At the r2SCAN on r2SCAN+rVV10 geometries level, a freestanding ZrO2 membrane with (001) faces and 6 cation layers, derived from the monoclinic P21/c polymorph (bare 2×1 supercell of 54 Å² with 1 Hf substituting for Zr, dopants at mid-film) (remark: not checked against measurements) shows a solution energy (taking up monoclinic HfO2 and giving off monoclinic ZrO2) of 0.018 eV per Hf and an absolute change in vacuum-level offset upon doping of 0.01 eV.